DFT results

Compound, Symmetry, Case, Functional, Remark, Surface energy per unit area [J m-2]
Sn16GaBe15P32, P-4, (110) surface plane, r2SCAN meta-GGA, -, 0.93
CaTe2O5, P21/c, (001) surface, r²SCAN+rVV10, -, 0.59
Sc3BO6, Cmc21, (110) surface, r2SCAN meta-GGA, -, 1.40
Ir2CoTe6, C2/m, (001) surface plane, r2SCAN meta-GGA, -, 0.51
In8Ir(PF6)7F6, P-1, (101) surface, r2SCAN meta-GGA, -, 0.07
PtLaGe, I41md, (112) surface plane, DFT (PBEsol), -, 1.05
alpha-As4S4, -, (12-1) surface plane, r²SCAN+rVV10, -, 0.19
Ba3N, P63/mcm, (10-10) surface plane, r²SCAN+rVV10, -, 0.27
SrNiGe, Pnma, "(100) surface, no spin", r2SCAN meta-GGA, -, 0.86
CaCu5-type Ni5Th, -, (11-21) surface plane, r2SCAN meta-GGA, -, 2.08
Al4GaSb5, Imm2, (152) surface plane, r2SCAN meta-GGA, -, 0.64
cementite-type Pd3P, -, (010) surface plane, r2SCAN meta-GGA, -, 1.33
Cd11TcAs24, C222, (001) surface plane, r2SCAN meta-GGA, -, 0.55
Mg2CdTe3, Cc, (010) surface, r2SCAN meta-GGA, -, 0.33
hexagonal Laves phase Ir2Mg, -, (10-11) surface plane, r2SCAN meta-GGA, -, 1.93
Sn4Cu8Ca3, P63mc, (10-12) surface plane, r2SCAN meta-GGA, -, 1.09
SiC6As2H18Cl4, P21/c, (110) surface, r²SCAN+rVV10, -, 0.15
Ga7InSe20, Cm, (010) surface plane, r²SCAN+rVV10, perhaps lowered by a distortion, 0.46
ReHf15O32, P1, (010) surface plane, r2SCAN meta-GGA, may be polar, 1.77
PbSr3I8, P-1, (100) surface plane, r2SCAN meta-GGA, -, 0.18
Al5Mn2Ti, I4/mmm, (001) surface plane, r2SCAN meta-GGA, -, 1.85
LiPbI3, R-3, (11-23) surface, r²SCAN+rVV10, -, 0.19
HfP, P-6m2, (10-10) surface plane, r²SCAN+rVV10, -, 2.09
Ag17Cu23, P1, (011) surface plane, RPBE, -, 0.78